Calculated properties

gaseous Sb(NMe2)⁻, doublet, anion of: (dimethylamido)antimony
functional: ωB97X-D3(BJ)
Sb–N interatomic distance: 2.074 Å

ionizing collision of an electron with a free ZnClBr molecule producing ZnCl + Br⁺ + 2e
functional: PBE0-D3(BJ)//ωB97X-D3(BJ)
remark: not checked against measurements
thermochemical threshold at 0 K: 15.57 eV

bare Ir(111), O atom (in Cl3MoO; bonded to Mo, and to Ir of the surface) of reacted MoOCl4 (split into Cl3MoO (on Ir) and Cl (on Ir)), coverage 0.98 per nm²
functional: r2SCAN ΔSCF on r2SCAN+rVV10 geometries
remark: its lab check passed, but had no case like this; other products may be lower
binding energy of the O 1s photoemission line (zero at the Fermi level, calibrated using one measured line): 530.14 eV

Zn(C2H5)F adsorbed on Ru(0001)
functional: optB88-vdW//rev-vdW-DF2
remark: the same calculation in rev-vdW-DF2 missed its lab check
chemisorption or physisorption energy (negative if bound): -1.52 eV
ΔEf [Zn(s), CH4(g), HF(g), H2(g) reference]: 0.17 eV

amorphous Al2O3 surface bearing 7.2 OH groups per nm², reaction C5HF6O2* + H* → Hhfac at a full inhibitor layer of hexafluoroacetylacetone (enol) (bound by Hhfac + OH* → C5HO2F6* + H2O; 2.7 per nm²), 1.11 nm² of surface per supercell
functional: optB88-vdW//r2SCAN+rVV10
remark: r2SCAN+rVV10 missed its lab check on layers' densities and losses; one patch of a glass that a learned potential made; the slab has a lower form
energy barrier: 1.08 eV
reaction energy to the adsorbed products: 0.98 eV
reaction energy with products at infinite separation: 2.02 eV
product desorption energy: 1.04 eV

Br⁻ + TaOBr⁺ ion-pair channel of gas-phase TaOBr2 under electron impact
functional: PBE0-D3(BJ)//ωB97X-D3(BJ)
remark: not checked against measurements
thermochemical threshold at 0 K: 9.13 eV

CuAu-ordered GaAlAs2, tungsten-on-aluminum substitution, atomically ordered alloy
functional: r2SCAN with HSE06 band edges
upper limit of the stable charge-state range: 1 e
lowest thermodynamically stable charge state: -1 e

amorphous SiO2 bearing 4.1 OH groups per square nanometer, C atom (in a molecule with no bond to the surface; bonded to 2 H and 2 C; C-C 1.52 Å) of intact adsorbed butanal, adsorption density 0.69 nm⁻²
functional: r2SCAN on r2SCAN+rVV10 geometries
remark: one small patch, and a learned potential made the glass; the surface is metastable, as it has a lower form; at best metastable, as a reacted form is lower
Bader effective charge of carbon in the ground state: 0.06 e
final-state Bader charge of C, including the core-hole charge: -1.08 e
extra electrons in the adsorbate's Bader volumes with the core hole relative to the ground state (overestimate of charge transfer): 0.06